DFT results

When PtAu4 (No. 87) is calculated with PET-OMAD-S (machine-learned potential), the min. optical phonon freq. at Γ (imag. as negative) is 82.27 cm^-1. When Pb2CdSnTe4 (No. 160) (+2% [0001] uniaxial strain) is calculated with SevenNet-l3i5 (machine-learned potential), the min. optical phonon freq. at Γ (imag. as negative) is 22.92 cm^-1. When AgSbS2 (Pnma) is calculated with r²SCAN, the min. optical phonon freq. at Γ (imag. as negative) is 15.10 cm^-1, the one-third of the trace of the high-frequency dielectric tensor is 9.315 and the directionally averaged long-wavelength refractive index is 3.052. We ran PBEsol on hafnium oxide (No. 31) and found that its min. optical phonon freq. at Γ (imag. as negative) is 116.2 cm^-1, its one-third of the trace of the high-frequency dielectric tensor is 5.113 and its directionally averaged long-wavelength refractive index is 2.261. In the lab, HfO2 (phase not stated) shows an electronic permittivity of 4 (from refractive index squared) and a refractive index of 1.95 (infrared). We ran r²SCAN on K3Au3P2 (No. 166) and found that its min. optical phonon freq. at Γ (imag. as negative) is 43.11 cm^-1, its one-third of the trace of the high-frequency dielectric tensor is 7.342 and its directionally averaged long-wavelength refractive index is 2.710. When In4P3Sb (No. 38) (ε_biax = -0.75% in the (100) plane) is calculated with PBEsol, the min. optical phonon freq. at Γ (imag. as negative) is 30.96 cm^-1. When Sn3Si5 (No. 160) (at a pressure of 8 GPa) is calculated with r²SCAN, the min. optical phonon freq. at Γ (imag. as negative) is 43.33 cm^-1. When In2AlBN4 (No. 38) is calculated with HSE06, the min. optical phonon freq. at Γ (imag. as negative) is -395.5 cm^-1. We ran PBEsol on K2CdZnF6 (Fm-3m) and found that its min. optical phonon freq. at Γ (imag. as negative) is -74.71 cm^-1, its one-third of the trace of the high-frequency dielectric tensor is 2.409, its directionally averaged long-wavelength refractive index is 1.552 and its Δn (ne − no) is 0.000. When MoSeTe (No. 164) is calculated with r2SCAN+rVV10, the min. optical phonon freq. at Γ (imag. as negative) is 19.85 cm^-1. When In2Ga2PSb3 (No. 156) is calculated with HSE06, the min. optical phonon freq. at Γ (imag. as negative) is 32.84 cm^-1. When MnCoNiIn (F-43m) is calculated with PBEsol, the min. optical phonon freq. at Γ (imag. as negative) is 201.2 cm^-1.